Ti3NbC2N2 (Cmmm), neutral vacancy on the C sublattice (VC), 32-atom cell, from the pure elements by HSE06 (remark: doubtful: it includes the strain energy of another functional's geometry) -> defect formation enthalpy ΔHf 0.6 eV
ZrNbW2N4 (P-6m2), neutral W-on-Nb antisite defect (WNb), 32-atom cell, from the pure elements by r2SCAN-L (remark: doubtful: it includes the strain energy of another functional's geometry) -> defect formation enthalpy ΔHf 2.6 eV
InGa2Sb3 (Cmc21), (110)-oriented surface, 13.0 Å film by vdW-DF-cx (remark: doubtful: it includes the strain energy of another functional's geometry) -> E_surf 0.5 J m-2
Sr3V2O8 (C2), (100)-oriented surface, 8.7 Å film by PBEsol -> mean nearest-neighbor separation 1.879 angstrom, film thickness measured between the outermost atomic centers 8.883 angstrom, minimum atomic pair distance r_min 1.671 angstrom
RbIn5S8 (C2/m), I at the S position (IS) (site 4 of 4), 1 in 16 by r2SCAN -> energy of substitution 1.1 eV
HfNb5B4 (P4/m) by HSE06 -> density of states N(E) averaged over approximately EF ± 0.4 eV 0.332 states/eV per atom, formation energy referenced to the P4/mbm phases of Nb3B2 and Hf3B2 21.41 meV/atom
HgZnC4N4S4 (P1), neutral C-on-N antisite defect (CN), 28-atom cell by GW (G₀W₀@r2SCAN) -> calculated occupied-unoccupied gap 2.334 eV
In5Ga3Se8 (Pm), I substituting for Se (site 8 of 8), 1 in 16 by rVV10 -> energy of substitution 0.7 eV
Zr2NiAsP (P63/mmc), neutral Ni-on-As antisite defect (NiAs), 30-atom cell by HSE06 -> density of states N(E) averaged over approximately EF ± 0.4 eV 0.330 states/eV per atom
NiAgCu2 (R3m), (11-20)-oriented surface, 5.3 Å film by HISS (remark: doubtful) -> work function 4.1 eV
Ti2Mo3 (R-3m), vanadium at the Mo position (8-fold site), 1 in 21 by r2SCAN (remark: doubtful) -> net spin magnetisation per cell 2.35 μB
RhCo3Pt2 (P-3m1) by PBEsol -> ΔEf 0.0 eV per atom
BaGa2Si2 (Cmcm), (100)-oriented surface, 8.5 Å film by rev-vdW-DF2 (remark: doubtful: it includes the strain energy of another functional's geometry) -> E_surf 0.8 J m-2
Ba2VO4 (I4/mmm) by MS0 -> magnetic moment per atom 0.1 μ_B/atom
ScHfCu (I4mm), (110)-oriented surface, 11.1 Å film by r2SCAN -> E_surf 1.5 J m-2
Ag2In (Pnma), (010)-oriented surface, 4.2 Å film by r2SCAN+SOC (remark: doubtful: it includes the strain energy of another functional's geometry) -> E_surf 0.7 J m-2